Within HSE06 hybrid DFT, a defect pair of a substitutional yttrium impurity at the hafnium site and a substitutional magnesium impurity at the hafnium site (Y_Hf–Mg_Hf) in hafnia [Pca2_1, #29] (remark: the host may rearrange around Mg_Hf(0)) is found to have a pair binding energy for neutral defects (isolated defects minus complex) of 1.07 eV.

Within PBE0, a defect pair of a substitutional scandium impurity at the zirconium site and a substitutional niobium impurity at the zirconium site (Sc_Zr–Nb_Zr) in monoclinic zirconium dioxide is found to have a pair binding energy for Nb_Zr[+1] + Sc_Zr[0] → (Nb_Zr-Sc_Zr)[+1] (isolated defects minus complex) of 0.10 eV, a pair binding energy for Nb_Zr[+1] + Sc_Zr[-1] → (Nb_Zr-Sc_Zr)[0] (isolated defects minus complex) of 0.26 eV, a pair binding energy for Nb_Zr[0] + Sc_Zr[-1] → (Nb_Zr-Sc_Zr)[-1] (isolated defects minus complex) of 0.04 eV and a pair binding energy for Nb_Zr[-1] + Sc_Zr[-1] → (Nb_Zr-Sc_Zr)[-2] (isolated defects minus complex) of -0.16 eV.

Within HSE06 hybrid DFT, a defect pair of a nitrogen-on-oxygen antisite and a substitutional carbon impurity at the nitrogen site (N_O–C_N) in sinoite (disilicon dinitride oxide) is found to have a pair binding energy for E_F at the VBM (isolated defects minus complex) of 0.85 eV, a pair binding energy for E_F at midgap (isolated defects minus complex) of -0.52 eV, a pair binding energy for E_F at the CBM (isolated defects minus complex) of -0.66 eV and a pair binding energy for neutral defects (isolated defects minus complex) of 0.23 eV.

A defect pair of a hydrogen interstitial and an oxygen vacancy (H_i–V_O) in hexagonal germania was studied in PBE0 (remark: v_O–H_i(+3) may not be converged), where its pair binding energy for V_O[+2] + H_i[+1] → (V_O-H_i)[+3] (isolated defects minus complex) equals -0.78 eV.